| Formula | Case | Theory | Remark | Result |
|---|---|---|---|---|
| Mo native oxide, modeled as a-MoO3 with 4.1 OH/nm² | reaction Ru(tmm)(CO)3 → Ru(tmm)(CO)2* + CO (Ru(tmm)(CO)3 = tricarbonyl(trimethylenemethane)ruthenium) at a full inhibitor layer of aniline (bound by aniline + OH* → C6H6N* + H2O; 2.7 per nm²), less one molecule per cell,, 1.46 nm² cell, gas at 10 Pa | transition-state theory on HSE06-D3(BJ)//r2SCAN+rVV10 | not checked against measurements; from a constrained structure, not a true saddle; one patch of a glass that a learned potential made; with estimated vibrations | Arrhenius Ea of the reaction from the adsorbed state at 250 °C 2.24 eV; log10 of the rate constant from the adsorbed state in s⁻¹ at 250 °C -7.5; log10 γ (γ = reaction probability per collision) at 250 °C -15.6 |
| bare (111) face of copper | H2O adsorbed on a full inhibitor layer of (dimethylamino)dimethyl(octyl)silane (bound by SiMe2(nOct)(NMe2) → SiC12H28N* + ½ H2; 1.3 per nm²), 1.48 nm² cell, gas at 10 Pa | transition-state theory on optB88-vdW//r2SCAN+rVV10 | r2SCAN+rVV10 missed its lab check on layers' densities and losses | log10(equilibrium coverage) of the molecularly adsorbed species at 250 °C, as a fraction of sites and with reactions neglected -7.4 |
| amorphous SiO2 with 4.1×10¹⁴ OH/cm² | reaction [C6H5O3P]H* + MoO2Cl2 → [C6H5O3P]MoO2Cl* + HCl at a full inhibitor layer of phenylphosphonic acid (bound by PhPO3H2 + OH* → PC6H6O3* + H2O; 3.4 per nm²), 1.45 nm² cell | optB88-vdW//r2SCAN+rVV10 | not checked against measurements; one patch of a glass that a learned potential made; the slab has a lower form | transition-state energy relative to the separated reactants -0.06 eV; activation barrier from the adsorbed state 1.10 eV; ΔE_rxn (separated reactants → separated products) -0.43 eV |
| 4H-SiC(0001) slab with every top-layer silicon atom terminated by one OH group | reaction O-H* + Ru(PhEt)(Et-chd) → O-Ru(Et-chd)(PhEt·H)* (Ru(PhEt)(Et-chd) = (1-ethyl-1,4-cyclohexadiene)(ethylbenzene)ruthenium), 0.98 nm² cell, gas at 10 Pa | transition-state theory on rev-vdW-DF2//r2SCAN+rVV10 | this method missed its lab check on sticking probabilities; a lower path may exist; crowded by its periodic images; on the hexagonally stacked one of this polytype's two terraces; the product can fall back, so it assumes a further step that takes 1 s; with estimated vibrations | log10 of the net rate per site in s⁻¹ at 150 °C, for this reaction in the absence of competing ones -27.0; log10 of the net rate per site in s⁻¹ at 250 °C, for this reaction in the absence of competing ones -24.8; log10 of the net rate per site in s⁻¹ at 350 °C, for this reaction in the absence of competing ones -23.2; log10 of the net rate per site in s⁻¹ at 450 °C, for this reaction in the absence of competing ones -22.1 |
| amorphous Al2O3 with 7.2×10¹⁴ OH/cm² | reaction O-[C4H12NSi]* + Mo(NtBu)2(NMe2)2 → O-Mo(NtBu)2(NMe2)* + [C4H12NSi]NMe2 (Mo(NtBu)2(NMe2)2 = bis(tert-butylimido)bis(dimethylamido)molybdenum) at a full inhibitor layer of bis(dimethylamino)dimethylsilane (bound by SiMe2(NMe2)2 + H* → SiC4H12N* + C2H7N; 1.8 per nm²), less one molecule per cell,, 1.11 nm² cell, gas at 10 Pa | transition-state theory on ωB97M-V//r2SCAN+rVV10 | not checked against measurements; an unconfirmed saddle; crowded by its periodic images; one patch of a glass that a learned potential made; other bonds change too; the slab has a lower form; with estimated vibrations | log10 of the rate constant from the adsorbed state in s⁻¹ at 250 °C -4.7 |
| bare W(110) | HfCl4 adsorbed on a full inhibitor layer of phenylphosphonic acid (bound by PhPO3H2 → PC6H6O3* + ½ H2; 2.0 per nm²), less one molecule per cell,, 1.48 nm² cell | transition-state theory on rev-vdW-DF2//r2SCAN+rVV10 | not checked against measurements; with estimated vibrations | Arrhenius parameter Ea of molecular desorption at 250 °C 2.67 eV; base-10 logarithm of the rate constant for desorption of the intact molecule in s⁻¹ at 150 °C -13.5; base-10 logarithm of the rate constant for desorption of the intact molecule in s⁻¹ at 250 °C -7.4; base-10 logarithm of the rate constant for desorption of the intact molecule in s⁻¹ at 350 °C -3.3 |
| Si-H/NH-terminated β-Si3N4(0001) (6.0 and 6.0 nm⁻², respectively) | reaction Si-H* + HfCp(NMe2)3 → Si-Hf(C5H5)(NMe2)2* + HNMe2 (HfCp(NMe2)3 = (cyclopentadienyl)tris(dimethylamido)hafnium), 1.50 nm² cell | optB88-vdW//r2SCAN+rVV10 | not checked against measurements; the gaseous product is hardly bound there | energy change of reaction from isolated reactants to adsorbed products 0.72 eV |
| bare TiN(100) surface | reaction [CH3O]* + Mo(cht)(CO)3 → [CH3O]Mo(cht)(CO)2* + CO (Mo(cht)(CO)3 = tricarbonyl(cycloheptatriene)molybdenum) at a full inhibitor layer of trimethoxy(propyl)silane (bound by Si(nPr)(OMe)3 → SiC5H13O2* + CH3O*; 1.7 per nm²), 1.78 nm² cell | optB88-vdW//r2SCAN+rVV10 | not checked against measurements; a spectator ligand has slipped on or left its metal; an unconfirmed saddle | transition-state energy relative to the separated reactants 0.86 eV; activation barrier from the adsorbed state 1.86 eV |
| amino-functionalized HfO2(001) (monoclinic phase, μ-NH2 coverage 3.8/nm², μ-OH coverage 3.8/nm²) | reaction O-H* + MoCl5 → O-MoCl4* + HCl, 1.06 nm² cell, gas at 10 Pa | transition-state theory on r2SCAN+rVV10 | not checked against measurements; the slab has a lower form; with estimated vibrations | activation energy from the local Arrhenius slope for gaseous product desorption at 250 °C 0.33 eV; log10 of the prefactor of desorption of the gaseous product in s⁻¹ at 250 °C 15.7; log10(k_des/s⁻¹) of the gaseous product at 250 °C 12.4 |
| bare (0001) face of ruthenium | reaction [C4H7O]* + HfCp2Me2 → Me* + [C4H7O]Hf(C5H5)2Me* (HfCp2Me2 = bis(cyclopentadienyl)dimethylhafnium) at a full inhibitor layer of butanal (bound by butanal → C4H7O* + ½ H2; 3.8 per nm²), 1.57 nm² cell, gas at 10 Pa | transition-state theory on r2SCAN+rVV10 | not checked against measurements; the product can fall back, so it assumes a further step that takes 1 s; with estimated vibrations | log10 of the net rate per site in s⁻¹ at 150 °C, for this reaction in the absence of competing ones -3.7; log10 of the net rate per site in s⁻¹ at 250 °C, for this reaction in the absence of competing ones -5.6; log10 of the net rate per site in s⁻¹ at 350 °C, for this reaction in the absence of competing ones -7.0 |
| bare (110) face of tantalum | tetrakis(dimethylamido)hafnium adsorbed, 1.23 nm² cell | r2SCAN+rVV10 | - | adsorption-induced change in cell dipole moment, positive with the positive end outward 1.21 e Å; adsorbate-induced work function shift -1.81 eV; ΔE_ZPE of adsorption 0.03 eV; ΔS_ads^harm at 250 °C, 1 bar -280 J/(mol K) |
| Si(100)-(2×1), with one H on each dimer atom, carrying the product of Si-H* + MoCp2H2 → Si-MoH2(C5H5)* + CpH | reaction MoH2(C5H5)* + H2 → MoH3* + CpH, 1.18 nm² cell, gas at 10 Pa | transition-state theory on HSE06-D3(BJ)//r2SCAN+rVV10 | not checked against measurements; a barrierless path may exist; a higher saddle may lie on the way; the precursor's own reaction is doubtful; the saddle covers only part of the step | Arrhenius Ea of the reaction from the adsorbed state at 250 °C 1.47 eV; log10 of the rate constant from the adsorbed state in s⁻¹ at 250 °C -5.8; log10 of the rate constant of the reverse reaction in s⁻¹ at 250 °C 0.9; log10 of the gross forward rate per site in s⁻¹ at 250 °C, not corrected for the reverse reaction -12.0 |
| distorted bare cubic TaN(100) surface | reaction MoO2Cl2 → MoO2Cl* + Cl* at a full inhibitor layer of pyridine (bound by pyridine → C5H4N* + ½ H2; 5.2 per nm²), 1.54 nm² cell | rev-vdW-DF2//r2SCAN+rVV10 | not checked against measurements; the ideal slab's distortion is peculiar to this cell; the reference layer relaxed to a lower form | transition-state energy relative to the separated reactants 1.94 eV; ΔE‡ shift of the TS level by the inhibitor (inhibited − uninhibited, best site on each) 6.86 eV; energy change of reaction from isolated reactants to adsorbed products 0.57 eV |
| model ruthenium native oxide, disordered RuO2 on Ru(0001), OH density 3.8 per nm² | reaction O-H* + Zr(NMe2)4 → O-Zr(NMe2)3* + HNMe2 (Zr(NMe2)4 = tetrakis(dimethylamido)zirconium), 1.57 nm² cell | RPBE//r2SCAN+rVV10 | r2SCAN+rVV10 missed its lab check on barriers; its electronic state is in doubt; one patch of a glass that a learned potential made | transition-state energy relative to the separated reactants 0.01 eV |
| amorphous TiO2 with 4.1 OH per nm², carrying the product of O-H* + Ru(chd)(CO)3 → O-Ru(CO)3(chd·H)* | reaction Ru(CO)3(chd·H)* + H2 → RuH(CO)3* + chd·H2, 1.46 nm² cell, gas at 10 Pa | transition-state theory on HSE06-D3(BJ)//r2SCAN+rVV10 | not checked against measurements; one patch of a glass that a learned potential made | log10 of the net rate per site in s⁻¹ at 150 °C, for this reaction in the absence of competing ones -7.0; log10 of the net rate per site in s⁻¹ at 250 °C, for this reaction in the absence of competing ones -5.0; log10 of the net rate per site in s⁻¹ at 350 °C, for this reaction in the absence of competing ones -3.7; log10 of the net rate per site in s⁻¹ at 450 °C, for this reaction in the absence of competing ones -2.7 |
| Mo(110) with a (2×1) overlayer of 0.5 ML O in threefold hollow sites | (cyclopentadienyl)tris(dimethylamido)hafnium adsorbed, 1.12 nm² cell | rev-vdW-DF2//r2SCAN+rVV10 | not checked against measurements; crowded by its periodic images | E_ads of the molecule (negative = bound) -1.48 eV |